Computed values

gas-phase dissociative electron attachment e⁻ + Co(CO)(NO)(NCMe) → Co(CO)(NCMe) + NO⁻, NCMe: acetonitrile by CCSD(T)//ωB97X-D3(BJ) (remark: not checked against measurements; some of this molecule's thresholds have a large triples correction; spin-contaminated) => thermochemical reaction threshold ΔE(0 K) 1.62 eV
gas-phase dissociative ionization e⁻ + MoCl3(NCMe) → MoCl3⁺ + MeCN + 2 e⁻, NCMe: acetonitrile by CCSD(T)//ωB97X-D3(BJ) (remark: not checked against measurements) => thermochemical reaction threshold ΔE(0 K) 9.73 eV
gas-phase dissociative electron attachment e⁻ + Ta(NEt)F3 → Ta(NEt)F2⁻ + F by CCSD(T)//ωB97X-D3(BJ) (remark: not checked against measurements) => thermochemical reaction threshold ΔE(0 K) 4.99 eV
dissociative electron capture by gaseous TiF<sub>4</sub>(NH<sub>3</sub>) to give TiF<sub>3</sub>(NH<sub>3</sub>) + F⁻ by CCSD(T)//ωB97X-D3(BJ) (remark: not checked against measurements) => thermochemical reaction threshold ΔE(0 K) 2.17 eV
gas-phase dissociative electron attachment e⁻ + BH(tBu)2 → BH(tBu) + tBu⁻ by r2SCAN-D4//ωB97X-D3(BJ) (remark: not checked against measurements) => thermochemical reaction threshold ΔE(0 K) 3.78 eV
gas-phase dissociative electron attachment e⁻ + SbMe2(NiPr2) → SbMe2⁻ + NiPr2 by r2SCAN-D4//ωB97X-D3(BJ) (remark: not checked against measurements) => thermochemical reaction threshold ΔE(0 K) 1.15 eV
gas-phase ion-pair formation e⁻ + CF3CHFCF3 → i-C3F7⁺ + H⁻ + e⁻, parent molecule: 1,1,1,2,3,3,3-heptafluoropropane by CCSD(T)//ωB97X-D3(BJ) (remark: not checked against measurements) => thermochemical reaction threshold ΔE(0 K) 13.69 eV
gas-phase dissociative ionization e⁻ + AcOnBu → nBu + OAc⁺ (rearranged) + 2 e⁻, parent molecule: butyl acetate by CCSD(T)//ωB97X-D3(BJ) => thermochemical reaction threshold ΔE(0 K) 11.50 eV
the gas-phase dissociative electron attachment e⁻ + RhCp(NCMe) → Rh(NCMe) + Cp⁻, NCMe: acetonitrile by PBE0-D3(BJ)//ωB97X-D3(BJ) (remark: not checked against measurements) => thermochemical reaction threshold ΔE(0 K) 1.73 eV
gas-phase ion-pair formation e⁻ + InMe2(iBu) → InMe2⁻ + iBu⁺ (rearranged) + e⁻ by CCSD(T)//ωB97X-D3(BJ) (remark: not checked against measurements) => thermochemical reaction threshold ΔE(0 K) 7.91 eV
gas-phase dissociative ionization e⁻ + Ti(SiMe3)(OMe)3 → Ti(SiMe3)(OMe)2 + OCH3⁺ (rearranged) + 2 e⁻ by B2GP-PLYP-D3(BJ)//ωB97X-D3(BJ) (remark: not checked against measurements) => thermochemical reaction threshold ΔE(0 K) 11.85 eV
gas-phase dissociative electron attachment e⁻ + SbCl2(NHtBu) → SbCl(NHtBu) + Cl⁻ by B2GP-PLYP-D3(BJ)//ωB97X-D3(BJ) (remark: not checked against measurements) => thermochemical reaction threshold ΔE(0 K) -0.04 eV
gas-phase ion-pair formation e⁻ + Sn(nBu)Cl2 → SnCl2⁻ + nBu⁺ (rearranged) + e⁻ by CCSD(T)//ωB97X-D3(BJ) (remark: not checked against measurements) => thermochemical reaction threshold ΔE(0 K) 6.45 eV
gas-phase dissociative ionization e⁻ + IrCp(NH3) → Ir(NH3)⁺ + Cp + 2 e⁻ by CCSD(T)//ωB97X-D3(BJ) (remark: not checked against measurements) => thermochemical reaction threshold ΔE(0 K) 10.57 eV
gas-phase ion-pair formation e⁻ + WCl5(OtBu) → WCl5⁻ + OtBu⁺ (rearranged) + e⁻ by B2GP-PLYP-D3(BJ)//ωB97X-D3(BJ) (remark: not checked against measurements) => thermochemical reaction threshold ΔE(0 K) 5.93 eV
gas-phase dissociative ionization e⁻ + BCl2(hfac) → BCl(hfac) + Cl⁺ + 2 e⁻, hfac: hexafluoroacetylacetonato by r2SCAN-D4//ωB97X-D3(BJ) (remark: not checked against measurements) => thermochemical reaction threshold ΔE(0 K) 15.61 eV
formation of Cl⁻ and neutral YCl<sub>2</sub>(py) by DEA to YCl<sub>3</sub>(py) in the gas phase, py: pyridine by PBE0-D3(BJ)//ωB97X-D3(BJ) (remark: not checked against measurements) => thermochemical reaction threshold ΔE(0 K) 1.64 eV
gas-phase ion-pair formation e⁻ + SbMe2(NEtMe) → SbMe2⁻ + NEtMe⁺ (rearranged) + e⁻ by r2SCAN-D4//ωB97X-D3(BJ) (remark: not checked against measurements) => thermochemical reaction threshold ΔE(0 K) 6.56 eV
gas-phase DEA pathway of Mn(SiH<sub>3</sub>)(CO)<sub>4</sub> with Mn(SiH<sub>3</sub>)(CO)<sub>3</sub>⁻ as the ionic fragment and CO as the neutral fragment by PBE0-D3(BJ)//ωB97X-D3(BJ) (remark: not checked against measurements; the double hybrid and the other functionals disagree; a ground state's spin is unsure) => thermochemical reaction threshold ΔE(0 K) -0.50 eV
gas-phase ion-pair formation e⁻ + Pt(MeCp)Me2(NH2) → PtMe2(NH2)⁺ + MeCp⁻ + e⁻ by PBE0-D3(BJ)//ωB97X-D3(BJ) (remark: not checked against measurements) => thermochemical reaction threshold ΔE(0 K) 8.22 eV
gas-phase dissociative electron attachment e⁻ + LaCl2(NEt2) → LaCl2⁻ + NEt2 by r2SCAN-D4//ωB97X-D3(BJ) (remark: not checked against measurements) => thermochemical reaction threshold ΔE(0 K) 2.29 eV
gas-phase dissociative electron attachment e⁻ + As(SMe)3 → As(SMe)2 + SMe⁻ by CCSD(T)//ωB97X-D3(BJ) (remark: not checked against measurements) => thermochemical reaction threshold ΔE(0 K) 0.66 eV
the gas-phase dissociative ionization e⁻ + In(NMe2) → In + NMe2⁺ (rearranged) + 2 e⁻ by r2SCAN-D4//ωB97X-D3(BJ) (remark: not checked against measurements) => thermochemical reaction threshold ΔE(0 K) 8.32 eV
gas-phase dissociative ionization e⁻ + Fe(C6H6)(C4H6) → Fe(C6H6)⁺ + 1,3-C4H6 + 2 e⁻, ligand: butadiene by ωB97M-V//ωB97X-D3(BJ) (remark: not checked against measurements; a structure keeps a stray imaginary mode) => thermochemical reaction threshold ΔE(0 K) 7.53 eV